MoNiPt6 (C2/m) by DFT-r2SCAN → normalized volume derivative of the magnetic moment, (V/M)(dM/dV) 2.24, bulk modulus B 259 GPa
Co2MoAl (P4/mmm) by DFT-r2SCAN → normalized volume derivative of the magnetic moment, (V/M)(dM/dV) 3.52, bulk modulus B 165 GPa